Simulation summary

VPt4S6Se4 in P3m1, trigonal
functional: rev-vdW-DF2
volume per atom: 19 A^3/atom

Ta4VWMn2 in P4/mmm, tetragonal, (001) plane strained biaxially by +3%
functional: r²SCAN
volume per atom: 16 A^3/atom

TiPt9Cu2 in I4/mmm, tetragonal, ordering with I4/mmm symmetry, 56% of pairs unlike
functional: GGA-PBEsol
volume per atom: 14 A^3/atom

CsSbN2 in Fd-3m, cubic, 2 GPa
functional: vdW-DF-C09
volume per atom: 22 A^3/atom

HfZrRuCo in F-43m, cubic
functional: r2SCAN+rVV10
volume per atom: 17 A^3/atom

Y4Si2SeS in R3m
functional: SevenNet-0 (machine-learned potential)
volume per atom: 24 A^3/atom

ordered CdS0.5Se0.5 in P3m1, trigonal
functional: Stillinger-Weber (force field)
volume per atom: 26 A^3/atom

Mg3Cu4Al in I4/mmm, tetragonal
functional: PET-OMat-S (machine-learned potential)
volume per atom: 15 A^3/atom

NaFeO3 in R-3, rhombohedral
functional: MACE-MPA-0+D3(BJ) (machine-learned potential)
volume per atom: 12 A^3/atom

CTe2 in P42/mnm, at 2 GPa
functional: r2SCAN+D3(BJ)
volume per atom: 31 A^3/atom

Ni4Pt4Cu in I4/mmm
functional: GGA-PBEsol
volume per atom: 13 A^3/atom

Ta3Ru4Cu in Pmmm, orthorhombic
functional: MACE-MPA-0 (machine-learned potential)
volume per atom: 15 A^3/atom